Relaxed structures from a DFT study of In on Zn's site next to a vacancy of Zn in ZnO (P63mc)

They can include metastable forms and reference structures, such as a clean host or a free molecule. Learned potentials proposed many of the starting structures, and made any amorphous part.

A periodic cell (InO150Zn148, charge -1), relaxed in HSEsol:
299
Lattice="16.0773 0 0 -8.0386 13.9233 0 0 0 15.5023" pbc="T T T"
Zn -0.035 1.901 0.001
Zn 3.262 1.912 0.001
Zn -1.615 4.643 0.005
Zn 8.043 4.638 -0.002
Zn 1.607 4.653 0.003
Zn 4.833 4.654 0.006
Zn 3.213 7.427 0.003
Zn 6.424 7.41 0.006
Zn 8.013 10.142 0.001
Zn 4.812 10.204 0.003
Zn 3.21 13 0.005
Zn 6.374 13.002 0.001
O -6.452 13.006 1.823
O -0.004 1.857 1.958
O 3.217 1.862 1.959
O 6.44 1.866 1.958
O 9.653 1.857 1.958
O 12.868 1.852 1.96
O -1.604 4.631 1.971
O 1.608 4.639 1.97
O 4.822 4.643 1.972
O 8.042 4.639 1.965
O 11.256 4.634 1.958
O -3.208 7.406 1.96
O 0.004 7.42 1.966
O 3.217 7.424 1.97
O 6.428 7.425 1.972
O 9.642 7.412 1.958
O -4.823 10.162 1.966
O -1.598 10.204 1.96
O 1.615 10.209 1.966
O 4.825 10.211 1.97
O 8.034 10.205 1.959
O -3.174 13.018 1.966
O 0.02 12.998 1.961
O 3.225 12.996 1.971
O 6.428 12.998 1.958
Zn -4.81 12.059 2.443
Zn 1.611 0.912 2.546
Zn 8.054 12.072 2.546
Zn 4.833 0.934 2.577
Zn 8.042 0.929 2.573
Zn 11.256 0.93 2.582
Zn 14.471 0.927 2.591
Zn 0.003 3.709 2.594
Zn 3.216 3.713 2.592
Zn 6.434 3.714 2.583
Zn 9.649 3.711 2.581
Zn 12.86 3.71 2.582
Zn -1.603 6.491 2.584
Zn 1.609 6.496 2.587
Zn 4.823 6.497 2.592
Zn 8.039 6.493 2.583
Zn 11.254 6.493 2.573
Zn -3.206 9.27 2.569
Zn 0.004 9.279 2.577
Zn 3.217 9.281 2.587
Zn 6.43 9.281 2.592
Zn 9.646 9.27 2.577
Zn -1.592 12.064 2.569
Zn 1.615 12.065 2.584
Zn 4.828 12.065 2.594
O -4.834 12.073 4.447
O 1.607 0.918 4.509
O 4.819 0.935 4.542
O 8.041 0.93 4.538
O 11.256 0.929 4.547
O 6.432 3.714 4.547
O 9.647 3.712 4.546
O 12.861 3.71 4.547
O -1.605 6.492 4.548
O 8.037 6.495 4.547
O 11.253 6.493 4.538
O -3.212 9.278 4.536
O 0.007 9.278 4.541
O 9.638 9.281 4.542
O -1.602 12.065 4.536
O 1.613 12.067 4.548
O 8.046 12.072 4.509
O 14.475 0.925 4.554
O 0.001 3.703 4.556
O 3.214 3.709 4.553
O 1.609 6.495 4.55
O 4.823 6.497 4.555
O 3.217 9.282 4.55
O 6.433 9.285 4.553
O 4.832 12.07 4.556
Zn -4.822 10.232 5.118
Zn -1.607 10.209 5.15
Zn -6.415 12.985 5.145
Zn -3.234 12.982 5.118
Zn 0.016 1.842 5.174
Zn 3.205 1.845 5.165
Zn 6.43 1.853 5.16
Zn 9.645 1.855 5.168
Zn 12.864 1.854 5.168
Zn -1.608 4.637 5.169
Zn 1.608 4.64 5.17
Zn 4.824 4.637 5.17
Zn 8.04 4.64 5.169
Zn 11.253 4.642 5.168
Zn -3.218 7.426 5.158
Zn -0.002 7.426 5.168
Zn 3.215 7.426 5.172
Zn 6.435 7.426 5.17
Zn 9.649 7.427 5.16
Zn 1.606 10.211 5.168
Zn 4.824 10.21 5.17
Zn 8.043 10.225 5.165
Zn -0.002 12.996 5.158
Zn 3.218 12.996 5.169
Zn 6.45 12.988 5.174
O 0.014 1.846 7.139
O 3.197 1.847 7.127
O 6.429 1.855 7.119
O 9.643 1.857 7.131
O 12.861 1.856 7.131
O -1.61 4.64 7.131
O 1.607 4.643 7.131
O 4.822 4.638 7.131
O 8.037 4.642 7.132
O 11.251 4.643 7.131
O -3.221 7.426 7.118
O -0.002 7.426 7.129
O 3.214 7.426 7.133
O 6.432 7.427 7.131
O 9.646 7.427 7.119
O -4.825 10.228 7.084
O -1.607 10.209 7.106
O 1.605 10.211 7.129
O 4.821 10.21 7.131
O 8.037 10.23 7.127
O -6.432 12.995 7.103
O -3.232 12.987 7.084
O -0.003 12.999 7.118
O 3.215 12.996 7.131
O 6.447 12.987 7.139
Zn 4.819 0.911 7.728
Zn 14.471 0.927 7.744
Zn 0 3.709 7.745
Zn 3.213 3.703 7.745
Zn -1.616 6.504 7.75
Zn 4.824 6.496 7.749
Zn -3.227 9.295 7.728
Zn -0.01 9.288 7.749
Zn 6.438 9.288 7.745
Zn 9.658 9.293 7.728
Zn -1.625 12.069 7.728
Zn 1.597 12.07 7.75
Zn 4.826 12.068 7.745
Zn 1.612 0.898 7.799
Zn 8.031 0.925 7.755
Zn 11.25 0.93 7.753
Zn 6.43 3.705 7.753
Zn 9.644 3.713 7.755
Zn 12.858 3.715 7.753
Zn 1.603 6.499 7.752
Zn 8.045 6.501 7.753
Zn 11.252 6.505 7.755
Zn 3.211 9.285 7.752
Zn -4.831 12.071 7.767
Zn 8.066 12.077 7.799
O 4.819 0.931 9.674
O 8.031 0.926 9.714
O 11.247 0.932 9.714
O 14.458 0.934 9.706
O -0.005 3.718 9.706
O 3.211 3.718 9.707
O 6.43 3.709 9.712
O 9.645 3.713 9.717
O 12.855 3.716 9.714
O -1.616 6.504 9.709
O 1.603 6.501 9.714
O 4.82 6.499 9.711
O 8.041 6.499 9.712
O 11.251 6.505 9.714
O -3.214 9.291 9.674
O -0.003 9.283 9.709
O 3.21 9.284 9.714
O 6.423 9.283 9.707
O 9.641 9.283 9.674
O -4.85 12.082 9.711
O -1.615 12.06 9.674
O 1.597 12.069 9.709
O 4.816 12.068 9.706
O 1.608 0.895 9.764
O 8.067 12.082 9.764
Zn 6.41 1.84 10.344
Zn -0.004 1.855 10.316
Zn 3.231 1.851 10.314
Zn 9.632 1.854 10.338
Zn 12.853 1.861 10.336
Zn 1.604 4.642 10.328
Zn 4.824 4.639 10.326
Zn 8.034 4.643 10.334
Zn -1.614 4.651 10.328
Zn 11.248 4.654 10.338
Zn -0.01 7.432 10.331
Zn 3.212 7.427 10.329
Zn 6.433 7.426 10.326
Zn -3.224 7.458 10.34
Zn 9.65 7.451 10.344
Zn -1.625 10.22 10.327
Zn 1.597 10.215 10.331
Zn 4.82 10.212 10.328
Zn 8.051 10.199 10.314
Zn -0.033 12.986 10.34
Zn 3.203 12.995 10.328
Zn 6.43 12.998 10.316
Zn -4.822 10.236 10.378
Zn -3.237 12.981 10.378
Zn -6.378 12.964 10.55
O -4.834 10.013 12.239
O -3.051 13.102 12.239
O -0.053 1.92 12.278
O 3.229 1.909 12.281
O 6.439 1.896 12.301
O 9.637 1.859 12.301
O 12.846 1.865 12.3
O 8.035 4.642 12.297
O 11.247 4.647 12.301
O -1.622 4.653 12.29
O 1.605 4.656 12.294
O 4.825 4.659 12.291
O -3.198 7.404 12.295
O 0.006 7.425 12.295
O 3.212 7.427 12.295
O 6.416 7.414 12.291
O 9.616 7.398 12.301
O -1.589 10.199 12.287
O 1.611 10.205 12.295
O 4.808 10.205 12.294
O 8 10.171 12.281
O 0.027 12.989 12.295
O 3.198 13 12.29
O 6.349 13.008 12.278
O -6.599 13.091 12.483
Zn 1.596 1.031 12.817
Zn 7.943 12.025 12.817
Zn 4.812 0.911 12.902
Zn 8.012 0.915 12.897
Zn 11.24 0.929 12.909
Zn 14.462 0.932 12.897
Zn 3.221 3.743 12.911
Zn 6.428 3.725 12.917
Zn 9.641 3.716 12.908
Zn 12.854 3.724 12.909
Zn -0.014 3.754 12.912
Zn -1.607 6.507 12.914
Zn 1.606 6.507 12.917
Zn 4.815 6.502 12.917
Zn 8.026 6.493 12.917
Zn 11.252 6.526 12.897
Zn -3.233 9.315 12.899
Zn -0.004 9.284 12.913
Zn 3.206 9.278 12.917
Zn 6.407 9.261 12.911
Zn 9.655 9.3 12.902
Zn -1.645 12.065 12.899
Zn 1.599 12.06 12.914
Zn 4.78 12.057 12.912
O 1.612 1.057 14.841
O 7.929 11.998 14.841
O 4.827 0.95 14.888
O 8.045 0.931 14.876
O 11.258 0.927 14.881
O 14.475 0.924 14.874
O -0.002 3.738 14.88
O 6.431 3.725 14.888
O 9.647 3.712 14.879
O 12.865 3.709 14.881
O 3.22 3.751 14.879
O -1.59 6.483 14.883
O 1.611 6.502 14.884
O 4.816 6.501 14.884
O 8.028 6.491 14.888
O 11.254 6.49 14.876
O -3.165 9.231 14.878
O 0.018 9.271 14.882
O 3.213 9.276 14.884
O 6.4 9.258 14.879
O 9.629 9.267 14.888
O -1.539 12.048 14.878
O 1.629 12.059 14.883
O 4.8 12.055 14.881
O -4.668 11.977 15.121
In -6.369 12.959 15.143
Zn 6.443 1.864 15.489
Zn 9.647 1.857 15.491
Zn 12.86 1.857 15.494
Zn 11.253 4.639 15.491
Zn -3.204 7.397 15.492
Zn 0.001 7.425 15.5
Zn 9.646 7.411 15.489
Zn -4.784 10.117 15.467
Zn -1.597 10.204 15.488
Zn 1.608 10.209 15.5
Zn -3.116 13.007 15.467
Zn 0.03 12.999 15.492
